DFT results

At the optPBE-vdW level, TaFeGa5 [P4/mmm, no. 123] ((001) plane strained biaxially by -0.75%) shows a spectral reflectance at 589 nm of 51.83 %, a refractive index at 589 nm of 3.326, an extinction coefficient k at 589 nm of 2.984, a refractive index at 193 nm of 1.213 and an extinction coefficient k at 193 nm of 3.043.
At the PBE+U level, Pb2NiAsO6 [I4/mmm, no. 139] shows a magnetic moment per atom of 0.00 μB/atom.
At the PET-OMat-S (machine-learned potential) level, Co2B (dicobalt boride) [I4/mcm, no. 140] ([110] axis strained uniaxially by +0.5%) shows a strain-induced change in total energy of 0.183 meV/atom and a σ_uniaxial (tensile > 0) of 1.439 GPa.
According to SevenNet-l3i5 (machine-learned potential), Co2PtFe4 [I4mm, no. 107] has a lowest zone-centre optic mode frequency (negative when imaginary) of 49.79 cm⁻¹.
According to GGA-PBEsol, ordered Mg0.5Zn0.5Se [P-6m2, no. 187] ([0001] axis strained uniaxially by +2%) has an average lateral strain of -0.432 %.
At the MS1 level, CaTeF6 [C2/m, no. 12] (remark: doubtful: it includes the strain energy of another functional's geometry) shows a ΔEf of -2.72 eV/atom.
According to r²SCAN, Mg4VO5 [I4/m] (spins parallel) has a maximum spin magnetic moment on a single atom of 2.513 μ_B.
At the SevenNet-0 (machine-learned potential) level, TiTaMn4 [P-3m1, no. 164] shows a lowest zone-centre optic mode frequency (negative when imaginary) of 62.49 cm⁻¹.